Calculated properties

| compound | space group | system | method | result |
|---|---|---|---|---|
| CsHfZr₃As₂Te₄ | Pm | - | r2SCAN, from the Fermi surface | mean plasma frequency 2.91 eV |
| Sc2SbSe | R-3m | spin-orbit: if heavy | the Boltzmann equation for a metal (on r2SCAN's electron-phonon coupling, with PBEsol's spin-orbit correction) | phonon-limited resistivity at 300 K in r2SCAN, with any correction for spin-orbit coupling 31.90 μΩ cm; phonon-limited resistivity at 300 K along the best direction in r2SCAN, with any correction for spin-orbit coupling 31.21 μΩ cm; ratio of the highest to the lowest resistivity by direction in r2SCAN, with any correction for spin-orbit coupling 1.07; mean free path of electrons at 300 K in r2SCAN, with any correction for spin-orbit coupling 5.3 nm; Drude lifetime of the electrons at 300 K in r2SCAN, with any correction for spin-orbit coupling 9.0 fs; resistivity at 300 K of a square wire 8 nm wide in r2SCAN, with any correction for spin-orbit coupling 52.7 μΩ cm |